Calculated properties

When CuInSnS4 (I-4) is calculated with optB88-vdW, the elastic constant C13 is 30.12 GPa, the elastic constant C33 is 55.41 GPa, the elastic constant C44 is 27.36 GPa, the Poisson's ratio (Hill average) is 0.382, the longitudinal speed of sound in a polycrystal is 3.369 km/s and the transverse speed of sound in a polycrystal is 1.472 km/s. When rhombohedral lithium hafnium iodide Li₂HfI₆ (R3̄, No. 148) is calculated with rVV10, the elastic constant C13 is 7.87 GPa, the elastic constant C33 is 28.56 GPa, the elastic constant C44 is 7.05 GPa and the Poisson's ratio (Hill average) is 0.262. When hexagonal Al₃As₂Sb (P6₃mc, No. 186) is calculated with PBEsol, the elastic constant C13 is 32.59 GPa, the elastic constant C33 is 133.3 GPa, the elastic constant C44 is 27.13 GPa, the Poisson's ratio (Hill average) is 0.276, the Vickers hardness (empirical estimate) is 5.105 GPa and the longitudinal speed of sound in a polycrystal is 5.274 km/s. We ran PBEsol on tetragonal LuYO₂H₂ (P4̄m2, No. 115) and found that its elastic constant C13 is 81.21 GPa, its elastic constant C33 is 255.5 GPa, its elastic constant C44 is 76.48 GPa, its Poisson's ratio (Hill average) is 0.257, its longitudinal speed of sound in a polycrystal is 5.878 km/s and its transverse speed of sound in a polycrystal is 3.361 km/s. We ran rVV10 on rhombohedral lithium yttrium telluride LiYTe₂ (R3m, No. 160) and found that its elastic constant C13 is 16.09 GPa, its elastic constant C33 is 30.46 GPa, its elastic constant C44 is 1.89 GPa, its Poisson's ratio (Hill average) is 0.421, its longitudinal speed of sound in a polycrystal is 2.587 km/s and its transverse speed of sound in a polycrystal is 0.954 km/s. When Ba2Zn2O2SeTe (P3m1) is calculated with PBEsol, the elastic constant C13 is 30.22 GPa, the elastic constant C33 is 71.73 GPa, the elastic constant C44 is 24.17 GPa, the Poisson's ratio (Hill average) is 0.299, the longitudinal speed of sound in a polycrystal is 3.846 km/s and the transverse speed of sound in a polycrystal is 2.059 km/s. When Ti2Pt (I4/mmm) is calculated with PBEsol, the elastic constant C13 is 136.8 GPa, the elastic constant C33 is 237.2 GPa, the elastic constant C44 is 104.7 GPa, the Poisson's ratio (Hill average) is 0.304, the longitudinal speed of sound in a polycrystal is 5.221 km/s and the transverse speed of sound in a polycrystal is 2.772 km/s. When HfZrTiS6 (P312) is calculated with rVV10, the elastic constant C13 is 11.50 GPa, the elastic constant C33 is 44.65 GPa, the elastic constant C44 is 10.44 GPa and the Poisson's ratio (Hill average) is 0.240. When tetragonal CdVPd₂ intermetallic (P4/mmm, No. 123) is calculated with PBEsol, the elastic constant C13 is 134.3 GPa, the elastic constant C33 is 234.8 GPa, the elastic constant C44 is 84.41 GPa, the Drude plasma energy (mean over directions) is 5.056 eV, the Drude plasma energy (in the basal plane) is 4.929 eV and the Drude plasma energy (along c) is 5.300 eV. When rhombohedral Sc₂NS (R3m, No. 160) is calculated with PBEsol, the elastic constant C13 is 74.83 GPa, the elastic constant C33 is 322.7 GPa, the elastic constant C44 is 106.2 GPa, the Drude plasma energy (mean over directions) is 3.427 eV, the Drude plasma energy (in the basal plane) is 4.005 eV and the Drude plasma energy (along c) is 1.777 eV. We ran PBEsol on KAu3S2 (P-3m1) and found that its elastic constant C13 is 10.95 GPa, its elastic constant C33 is 17.30 GPa, its elastic constant C44 is 7.07 GPa, its Poisson's ratio (Hill average) is 0.336, its longitudinal speed of sound in a polycrystal is 1.804 km/s and its transverse speed of sound in a polycrystal is 0.897 km/s. When Na3Ba3AsSb2 (P-62m) is calculated with PBEsol, the elastic constant C13 is 19.28 GPa, the elastic constant C33 is 59.01 GPa, the elastic constant C44 is 24.28 GPa, the Poisson's ratio (Hill average) is 0.229, the longitudinal speed of sound in a polycrystal is 3.539 km/s and the transverse speed of sound in a polycrystal is 2.098 km/s. When hexagonal Mg₂Ba₂Sb₂O (P6₃/mmc, No. 194) is calculated with PBEsol, the elastic constant C13 is 24.96 GPa, the elastic constant C33 is 66.93 GPa, the elastic constant C44 is 35.01 GPa, the Poisson's ratio (Hill average) is 0.246, the longitudinal speed of sound in a polycrystal is 4.011 km/s and the transverse speed of sound in a polycrystal is 2.327 km/s. When LiZnAs (P4/nmm) is calculated with N12, the elastic constant C13 is 23.46 GPa, the elastic constant C33 is 80.62 GPa, the elastic constant C44 is 22.15 GPa, the Poisson's ratio (Hill average) is 0.261, the longitudinal speed of sound in a polycrystal is 4.153 km/s and the transverse speed of sound in a polycrystal is 2.361 km/s. We ran PBEsol on tetragonal cesium rubidium calcium chloride CsRbCaCl₄ (I4mm, No. 107) and found that its elastic constant C13 is 9.60 GPa, its elastic constant C33 is 38.56 GPa, its elastic constant C44 is 3.07 GPa, its Poisson's ratio (Hill average) is 0.334, its longitudinal speed of sound in a polycrystal is 3.237 km/s and its transverse speed of sound in a polycrystal is 1.616 km/s. When tetragonal lithium selenoindate (P4̄m2, No. 115) is calculated with PBEsol, the elastic constant C13 is 27.66 GPa, the elastic constant C33 is 41.38 GPa, the elastic constant C44 is 16.26 GPa, the Poisson's ratio (Hill average) is 0.329, the longitudinal speed of sound in a polycrystal is 3.450 km/s and the transverse speed of sound in a polycrystal is 1.742 km/s. When rhombohedral Al₄GaAs₃P₂ (R3m, No. 160) is calculated with PBEsol, the elastic constant C13 is 40.06 GPa, the elastic constant C33 is 151.8 GPa, the elastic constant C44 is 37.53 GPa, the Poisson's ratio (Hill average) is 0.266, the Vickers hardness (empirical estimate) is 6.452 GPa and the longitudinal speed of sound in a polycrystal is 6.154 km/s. We ran r2SCAN on tetragonal europium rhodium silicide EuRhSi (P4/nmm, No. 129) and found that its elastic constant C13 is 37.45 GPa, its elastic constant C33 is 47.95 GPa, its elastic constant C44 is 42.43 GPa, its largest spin moment on one atom is 6.970 μB, its Poisson's ratio (Hill average) is 0.200 and its longitudinal speed of sound in a polycrystal is 3.965 km/s. We ran PBEsol on tetragonal NaLaOS (P4/nmm, No. 129) and found that its elastic constant C13 is 37.26 GPa, its elastic constant C33 is 92.73 GPa, its elastic constant C44 is 22.47 GPa, its Poisson's ratio (Hill average) is 0.283, its longitudinal speed of sound in a polycrystal is 4.819 km/s and its transverse speed of sound in a polycrystal is 2.649 km/s. When trigonal aluminum scandium indium nitride AlSc₄InN₆ (P3m1, No. 156) is calculated with PBEsol, the elastic constant C13 is 98.92 GPa, the elastic constant C33 is 440.0 GPa, the elastic constant C44 is 132.3 GPa, the Poisson's ratio (Hill average) is 0.223, the longitudinal speed of sound in a polycrystal is 8.875 km/s and the transverse speed of sound in a polycrystal is 5.297 km/s. We ran optB88-vdW on rhombohedral lithium gold hydride LiAuH₂ (R3̄m, No. 166) and found that its elastic constant C13 is 20.48 GPa, its elastic constant C33 is 100.4 GPa, its elastic constant C44 is 20.33 GPa, its Poisson's ratio (Hill average) is 0.261, its longitudinal speed of sound in a polycrystal is 2.987 km/s and its transverse speed of sound in a polycrystal is 1.699 km/s. When RhCu2 (P-62m) is calculated with PBEsol, the elastic constant C13 is 138.2 GPa, the elastic constant C33 is 316.5 GPa, the elastic constant C44 is 7.69 GPa, the largest spin moment on one atom is 0.109 μB and the Poisson's ratio (Hill average) is 0.436. When tetragonal Cu₂MgSiS₄ (I4̄2m, No. 121) is calculated with PBEsol, the elastic constant C13 is 69.33 GPa, the elastic constant C33 is 101.9 GPa, the elastic constant C44 is 40.93 GPa, the Poisson's ratio (Hill average) is 0.340, the longitudinal speed of sound in a polycrystal is 5.960 km/s and the transverse speed of sound in a polycrystal is 2.935 km/s. We ran PBEsol on trigonal magnesium mercury zinc selenide MgHgZn₂Se₄ (P3m1, No. 156) and found that its elastic constant C13 is 37.71 GPa, its elastic constant C33 is 102.6 GPa, its elastic constant C44 is 14.62 GPa, its Poisson's ratio (Hill average) is 0.348, its longitudinal speed of sound in a polycrystal is 3.778 km/s and its transverse speed of sound in a polycrystal is 1.823 km/s. When tetragonal cesium lithium mercury selenide CsLiHgSe₂ (I4̄m2, No. 119) is calculated with PBEsol, the elastic constant C13 is 15.26 GPa, the elastic constant C33 is 35.07 GPa, the elastic constant C44 is 13.12 GPa, the Poisson's ratio (Hill average) is 0.255, the longitudinal speed of sound in a polycrystal is 2.713 km/s and the transverse speed of sound in a polycrystal is 1.556 km/s. When KRbNa2S2 (P4mm) is calculated with PBEsol, the elastic constant C13 is 19.05 GPa, the elastic constant C33 is 39.20 GPa, the elastic constant C44 is 11.43 GPa, the Poisson's ratio (Hill average) is 0.278, the longitudinal speed of sound in a polycrystal is 4.128 km/s and the transverse speed of sound in a polycrystal is 2.288 km/s. When tetragonal Mo₃In intermetallic (P4/mmm, No. 123) is calculated with HSE06, the elastic constant C13 is 132.7 GPa, the elastic constant C33 is 229.2 GPa, the elastic constant C44 is 114.7 GPa, the Poisson's ratio (Hill average) is 0.284, the longitudinal speed of sound in a polycrystal is 5.458 km/s and the transverse speed of sound in a polycrystal is 2.998 km/s. When tetragonal strontium manganese arsenide SrMnAs (P4/nmm, No. 129) is calculated with rVV10 (remark: not the ground state), the elastic constant C13 is 26.05 GPa, the elastic constant C33 is 36.02 GPa, the elastic constant C44 is 19.35 GPa, the largest spin moment on one atom is 2.023 μB, the Poisson's ratio (Hill average) is 0.242 and the longitudinal speed of sound in a polycrystal is 3.781 km/s. When tetragonal rubidium potassium selenide Rb₃KSe₂ (P4̄m2, No. 115) is calculated with PBEsol, the elastic constant C13 is 9.99 GPa, the elastic constant C33 is 27.60 GPa, the elastic constant C44 is 6.30 GPa, the Poisson's ratio (Hill average) is 0.302, the longitudinal speed of sound in a polycrystal is 2.879 km/s and the transverse speed of sound in a polycrystal is 1.533 km/s. When tetragonal TaW intermetallic (P4/nmm, No. 129) is calculated with r2SCAN, the elastic constant C13 is 182.3 GPa, the elastic constant C33 is 366.9 GPa, the elastic constant C44 is 94.72 GPa, the Poisson's ratio (Hill average) is 0.328, the longitudinal speed of sound in a polycrystal is 4.640 km/s and the transverse speed of sound in a polycrystal is 2.349 km/s. When tetragonal Li₅PS (P4/mmm, No. 123) is calculated with PBEsol, the elastic constant C13 is 26.07 GPa, the elastic constant C33 is 72.71 GPa, the elastic constant C44 is 49.56 GPa, the Poisson's ratio (Hill average) is 0.157, the longitudinal speed of sound in a polycrystal is 7.535 km/s and the transverse speed of sound in a polycrystal is 4.806 km/s. When Zn3MoO6 (R3) is calculated with PBEsol, the elastic constant C13 is 48.51 GPa, the elastic constant C33 is 178.2 GPa, the elastic constant C44 is 24.03 GPa, the Poisson's ratio (Hill average) is 0.360, the longitudinal speed of sound in a polycrystal is 5.018 km/s and the transverse speed of sound in a polycrystal is 2.344 km/s.